Calculated properties

beta-Si3N4 (P63/m), Nb substituting for Si, 8.33% Nb | r2SCANh | computed widest gap near the Fermi level 2.187 eV | computed gap between filled and empty levels 1.392 eV | net spin moment of the cell 1 μB [measured: undoped Si3N4 (amorphous): band gap 5.0 eV (stoichiometric)]